Simulation summary

crystal  case  theory  remark  infrared intensity (per cell, field normal to the surface) [km/mol]
dimerized Si(100) slab (2×1 reconstruction, one terminal H per dimer atom)  band of the antisymmetric deformation of CH3 bonded to O (3 modes per cell) at the reacting site after the step Si-H* + Si(nPr)(OMe)3 → Si-Si(nPr)(OMe)2* + MeOH, 1.2 nm² per periodic cell  PBEsol  not checked against measurements; the product may have lower forms  4.9
α-cristobalite SiO2(101) slab bearing 4.9 single silanols (≡Si-OH) per square nanometer of surface  band of the rock of CH2 bonded to C and Si (the lower in wavenumber of 2 such; one mode per cell) at the reacting site after the step O-H* + Si(nPr)(OMe)3 → O-Si(nPr)(OMe)2* + MeOH, 1.6 nm² per periodic cell  rev-vdW-DF2  not checked against measurements; the product may have lower forms  0.2